Calculated properties

Q: What does DFT-HSE06 give for the bismuth vanadium oxide Bi2VO5 (space group Pbcn)?
A: The net magnetization is 0.0 μ_B/atom.

Q: What does r2SCAN+U give for Co3ZrO5 (space group P63mc) (remark: the magnetic order is undecided)?
A: The net magnetization is 0.0 μ_B/atom.